[r2SCAN] MnPd3Ag4 [Immm], spins alternating (110) planes: electronic DOS in a window of about ±0.4 eV centered on the Fermi energy = 0.290 states/eV per atom, maximum site-projected spin moment = 4.274 Bohr magnetons, total energy relative to the ferromagnetically initialized calculation = 22.43 meV per Mn atom
[HSE06] CrCoPt6 [P4mm], under biaxial strain of +1% in the (001) plane: electronic DOS in a window of about ±0.4 eV centered on the Fermi energy = 0.596 states/eV per atom, maximum site-projected spin moment = 3.454 Bohr magnetons
[r2SCAN] BeCu2PbTe4 [C2]: electronic DOS in a window of about ±0.4 eV centered on the Fermi energy = 0.339 states/eV per atom
[r2SCAN] Pt6Mn5Al [C2/m] (remark: not the ground state): electronic DOS in a window of about ±0.4 eV centered on the Fermi energy = 0.457 states/eV per atom, spin polarisation of the electronic states near the Fermi level = -17.09 %, maximum site-projected spin moment = 4.107 Bohr magnetons
[PBEsol] La6CuAuAl6Si4 [P-62m], under biaxial strain of +4.5% in the (0001) plane: electronic DOS in a window of about ±0.4 eV centered on the Fermi energy = 0.507 states/eV per atom, strain energy E_s = 30.85 meV atom⁻¹, mean in-plane normal stress in the tension-positive convention = 4.655 GPa
[LDA] La2Co2SiGeP2 [P2_1/m], spin-polarized, FM: electronic DOS in a window of about ±0.4 eV centered on the Fermi energy = 0.614 states/eV per atom, maximum site-projected spin moment = 0.000 Bohr magnetons
[HSE06] Ti10ON [P-1], ε_[001] = -1%, uniaxial: electronic DOS in a window of about ±0.4 eV centered on the Fermi energy = 0.452 states/eV per atom, strain energy E_s = 1.041 meV atom⁻¹, uniaxial tensile stress (negative in compression) = -2.374 GPa
[PBEsol] Hf2TiVO8 [Pmm2], +1.6% uniaxial strain along [010]: electronic DOS in a window of about ±0.4 eV centered on the Fermi energy = 0.250 states/eV per atom, spin polarisation of the electronic states near the Fermi level = 80.48 %, maximum site-projected spin moment = 0.891 Bohr magnetons, strain energy E_s = 2.267 meV atom⁻¹, uniaxial tensile stress (negative in compression) = 3.763 GPa